SevenNet-0 (machine-learned potential) run on zirconium titanium oxide ZrTi₃O₈ in P4̄m2, No. 115, at p = 8 GPa finished: volume = 12.0 Å³/atom
WC run on cubic BaO₃Ti in Pm3̄m, No. 221, uniaxially strained by +2% along [001] finished: theoretical smallest direct gap = 1.864 eV; vs experiment: unstrained BaO3Ti (Pm-3m): band gap = 3.41 eV (thermal gap from high-temperature equilibrium conductivity (above 600 C), conductivity minimum vs PO2)